First-principles data

crystal, space group, system, method, result
Al₃As₂Sb, Pm, "Be_Al defect (site 4 of 6), sublattice concentration 1/12", PBEsol+D3(BJ), calculated largest gap near EF 0.720 eV; calculated electronic gap between occupied and empty levels 0.000 eV
VW₂Pd₁₂, I4/m, -, GGA-PBEsol, average DOS within approximately ±0.4 eV of the Fermi level 0.803 states/eV per atom; mixing enthalpy with respect to I4/m VPd₄ and I4/m WPd₄ -0.573 meV atom⁻¹